DFT results

PBEsol+DMFT predicts that the Ti$_{\mathrm{Al}}$ (q = 0) defect (next to 10 Al and 2 Ti) in cubic TiAl$_{7}$ (Fm-3m) (calculated in a cell of 32 atoms) has a highest long-lived on-site d-electron moment in the paramagnetic (PM) phase of 0.189 μB and a largest unscreened (instantaneous) d-shell local moment of 1.693 μB.

DFT (r2SCAN) gives a neutral Co-on-Si antisite (site 3 of 5) in CoNi4Si10 (C2/m) (45-atom cell) an average outward relaxation of the first-neighbor shell around the defect of 0.119 Å and a maximum host-atom displacement of 0.142 Å.

DFT (r2SCAN) predicts that monoclinic Mo$_{2}$S$_{2}$SeTe (Pm) has an effective mass of electrons of 0.67 m₀.

DFT (r2SCAN) gives the (11-20) rhombohedral Fe$_{2}$CoNi surface (R3m) (d$_{slab}$ = 6.2 Å) a maximum spin magnetic moment on a single atom of 3.204 μB.

r2SCAN+rVV10 predicts that the Pd$_{\mathrm{Se}}$ defect (site 3 of 3) in monoclinic HfSe$_{3}$ (hafnium triselenide) (P2$_{1}$/m) (site fraction 1/24) has a lattice parameter a of 5.390 Å, a cell parameter along the b axis of 3.713 Å, a c-axis length of 9.444 Å, an avg. dopant–NN distance (4 neighbors) of 2.809 Å and a change in average atomic volume of -0.745 %.

SevenNet-0 (machine-learned potential) predicts that ZrCrB (P4/nmm) has a K$_{0}$ of 113 GPa.

DFT (PBEsol) gives Ta2VMo3 (P4/mmm) (remark: without LO-TO splitting) a maximum zone-center phonon frequency (no LO-TO splitting) of 301 cm^-1.

DFT (r2SCAN) gives the Te$_{\mathrm{Sb}}$ defect in rhombohedral Sc$_{2}$AsSb (R-3m) (site fraction 1/7) a lattice parameter a of 4.001 Å, a c-axis length of 19.88 Å, an avg. dopant–NN distance (6 neighbors) of 2.969 Å and a change in average atomic volume of 0.043 %.

DFT (r2SCAN) gives the (100) tetragonal FePt$_{3}$ surface (I4/mmm) (d$_{slab}$ = 7.7 Å) a surface energy of 2.1 J m-2.

hybrid DFT (HSE06) gives the (101) tetragonal TaMoN surface (P4/nmm) (d$_{slab}$ = 8.6 Å) (remark: doubtful: it includes the strain energy of another functional's geometry) a surface energy of 3.6 J m-2.

vdW-DF3-opt2 gives the (010) surface of PdAu2Sn4 (C2/m) (8.3 Å film) an electron work function of 4.6 eV.

DFT (PBEsol) predicts that the C$_{\mathrm{i}}$ (q = 0) defect in trigonal Hf$_{5}$VC$_{2}$N$_{4}$ (P3m1) (calculated in a cell of 48 atoms) has an electronic DOS in a window of about ±0.4 eV centered on the Fermi energy of 0.315 states/eV per atom.

r2SCAN+rVV10 predicts that Mn5FeCo6 (Cmmm) has an electronic DOS in a window of about ±0.4 eV centered on the Fermi energy of 0.730 states/eV per atom, a spin polarization around the Fermi energy of 60.85 % and a maximum spin magnetic moment on a single atom of 3.119 μB.

hybrid DFT (HSE06) predicts that the (10-10) surface of TaMnGe (P-62m) (5.6 Å film) (remark: doubtful: it includes the strain energy of another functional's geometry) has a surface energy of 2.4 J m-2.

r2SCAN+SOC predicts that a neutral Ti vacancy (site 3 of 3) in ZrTi3C2S2 (P3m1) (32-atom cell, from the pure elements) has an energy of formation of 4.8 eV.

r2SCAN+D3(BJ)-ATM gives monoclinic Mg$_{16}$O$_{4}$AsS$_{11}$ (Cm) a maximum spin magnetic moment on a single atom of 0.467 μB.

DFT (PBEsol) predicts that a (001) film of Nb (niobium metal) (approx. thickness 14 Å, Ta instead of the outermost Nb) has an electronic DOS in a window of about ±0.2 eV centered on the Fermi energy of 1.126 states/eV per atom.

r2SCAN+SOC predicts that the (110) tetragonal Ta$_{5}$W$_{3}$ surface (P4/mmm) (d$_{slab}$ = 6.8 Å) (remark: doubtful) has an electronic DOS in a window of about ±0.2 eV centered on the Fermi energy of 0.864 states/eV per atom.

AM05 gives the As$_{\mathrm{Se}}$ defect (3-fold site) in monoclinic Bi$_{2}$Se$_{3}$O$_{10}$ (C2/c) (site fraction 1/6) a net spin magnetic moment per cell of 1 μB and a maximum spin magnetic moment on a single atom of 0.246 μB.

DFT (r2SCAN) gives the Se$_{\mathrm{Te}}$ defect in beta-tellurium trioxide (site fraction 1/8) a lattice parameter a of 4.905 Å, a c-axis length of 12.98 Å, an avg. dopant–NN distance (6 neighbors) of 1.830 Å and a change in average atomic volume of -2.308 %.

BEEF-vdW gives MnCoPt2Ni2 (P2/m) an electronic DOS in a window of about ±0.2 eV centered on the Fermi energy of 0.940 states/eV per atom, a spin polarization around the Fermi energy of -26.15 % and a maximum spin magnetic moment on a single atom of 3.497 μB.

DFT (r2SCAN) gives the V$_{\mathrm{U}}$ (q = 0) defect in tetragonal UIr$_{2}$Si$_{2}$ (I4/mmm) (calculated in a cell of 30 atoms) an electronic DOS in a window of about ±0.4 eV centered on the Fermi energy of 0.458 states/eV per atom, a spin polarization around the Fermi energy of 5.41 %, a net spin magnetic moment per cell of 3.566 μB and a maximum spin magnetic moment on a single atom of 2.350 μB.

PBEsol+SOC predicts that pyrochlore Nd$_{2}$Pt$_{2}$O$_{7}$ (remark: doubtful) has a maximum spin magnetic moment on a single atom of 2.767 μB and a largest single-atom μ$_{orb}$ (magnitude) of 1.836 μB.

DFT (r2SCAN) gives the (11-20) trigonal YPd$_{2}$ZnGa$_{2}$ surface (P-3m1) (d$_{slab}$ = 8.5 Å) an electron work function of 4.3 eV.

N12-SX predicts that tetragonal Cs$_{2}$HgF$_{4}$ (I4/mmm) has a theoretical minimum direct band gap of 4.995 eV.

DFT-LDA predicts that a sheet of AgSeO3 (P-1) (1 layer) (remark: doubtful: it includes the strain energy of another functional's geometry) has a formation energy from the elements of -0.6 eV per atom.

HSEsol predicts that a (010) film of CoPt$_{3}$Ni$_{3}$ (~7 Å thick, indexed on the ordered crystal's axes, outermost Pt replaced by Au) has an electronic DOS in a window of about ±0.2 eV centered on the Fermi energy of 0.315 states/eV per atom, a spin polarization around the Fermi energy of -7.77 % and a maximum spin magnetic moment on a single atom of 2.382 μB.

HSE06+D3 predicts that the Zn$_{\mathrm{S}}$ defect (3-fold site) in monoclinic Sb$_{2}$AsS$_{2}$ (C2/m) (25% Zn substitution) has an avg. dopant–NN distance (3 neighbors) of 2.595 Å and a change in average atomic volume of 4.124 %.

DFT (r2SCAN) predicts that the (11-20) trigonal BaGaGeH surface (P3m1) (d$_{slab}$ = 6.5 Å) has an ionisation energy of 3.7 eV.

BEEF-vdW gives orthorhombic TaNiPdAu (F222) an electronic DOS in a window of about ±0.4 eV centered on the Fermi energy of 0.720 states/eV per atom and an excess enthalpy over a mechanical mixture of I4/mmm TaPd$_{2}$Au and I4/mmm TaNi$_{2}$Au of 32.84 meV atom⁻¹.

DFT-LDA predicts that a (010)-oriented Ga2SSeTe surface (Cc) (film 13.7 angstroms in thickness) has a theoretical minimum direct band gap of 0.776 eV.

optB88-vdW gives the V$_{\mathrm{Al}}$ (q = 0) defect in orthorhombic GaAl$_{2}$As$_{2}$Sb (Imm2) (30 atoms per supercell, pure elements as reference) (remark: doubtful: it includes the strain energy of another functional's geometry) an energy of formation of 3.2 eV.